Calculated properties

Within GGA-PBEsol, AlB2-type YB2 (at 3 GPa) is found to have a ρλ perpendicular to the c-axis of 10.02 10⁻¹⁶ Ω m² and a ρλ product along [001] of 14.09 10⁻¹⁶ Ω m².

Within GGA-PBEsol, ZrVC2 in No. 166 is found to have a ρλ perpendicular to the c-axis of 13.06 10⁻¹⁶ Ω m² and a ρλ product along [001] of 8.752 10⁻¹⁶ Ω m².

Within GGA-PBEsol, TaTiC in No. 156 (on the lattice of TiWC) is found to have a ρλ perpendicular to the c-axis of 7.570 10⁻¹⁶ Ω m² and a ρλ product along [001] of 9.070 10⁻¹⁶ Ω m².

Within r2SCAN meta-GGA, Ru2NbTi in No. 123 is found to have a ρλ perpendicular to the c-axis of 9.334 10⁻¹⁶ Ω m² and a ρλ product along [001] of 13.58 10⁻¹⁶ Ω m².

Within GGA-PBEsol, nickeline (NiAs) in P63/mmc is found to have a ρλ perpendicular to the c-axis of 8.348 10⁻¹⁶ Ω m² and a ρλ product along [001] of 7.710 10⁻¹⁶ Ω m².

Within r2SCAN meta-GGA, CuAu I (+1% biaxial strain in the (001) plane) is found to have a ρλ perpendicular to the c-axis of 7.399 10⁻¹⁶ Ω m² and a ρλ product along [001] of 8.794 10⁻¹⁶ Ω m².

Within GGA-PBEsol, AlB2-type ScB2 is found to have a ρλ perpendicular to the c-axis of 9.071 10⁻¹⁶ Ω m² and a ρλ product along [001] of 10.87 10⁻¹⁶ Ω m².

Within GGA-PBEsol, AuCu3-type Pt3Y (-1% biaxial strain in the (001) plane) is found to have a ρλ perpendicular to the c-axis of 10.22 10⁻¹⁶ Ω m², a ρλ product along [001] of 10.24 10⁻¹⁶ Ω m², an E_strain of 3.010 meV per atom and an average in-plane normal stress (+ tensile, − compressive) of -2.996 GPa.

TiHfC in No. 160 was studied in PW91, where its ρλ perpendicular to the c-axis equals 11.59 10⁻¹⁶ Ω m² and its ρλ product along [001] equals 18.53 10⁻¹⁶ Ω m².

Within GGA-PBEsol, Hf2TaC2N in P3m1 is found to have a ρλ perpendicular to the c-axis of 10.60 10⁻¹⁶ Ω m², a ρλ product along [001] of 14.25 10⁻¹⁶ Ω m², a Poisson's ratio (Voigt–Reuss–Hill average) of 0.222, a longitudinal sound velocity vl (polycrystalline) of 6.263 km s⁻¹, a transverse sound velocity vt of the polycrystalline aggregate of 3.742 km s⁻¹ and a Debye temperature derived from elastic moduli of 545.2 K.

NbC in P-6m2 was studied in GGA-PBEsol, where its ρλ perpendicular to the c-axis equals 6.562 10⁻¹⁶ Ω m² and its ρλ product along [001] equals 8.047 10⁻¹⁶ Ω m².

face-centered cubic Al (-0.8% biaxial strain in the (111) plane) was studied in GGA-PBEsol, where its ρλ perpendicular to the c-axis equals 5.134 10⁻¹⁶ Ω m², its ρλ product along [001] equals 4.899 10⁻¹⁶ Ω m², its E_strain equals 0.471 meV per atom and its average in-plane normal stress (+ tensile, − compressive) equals -1.078 GPa.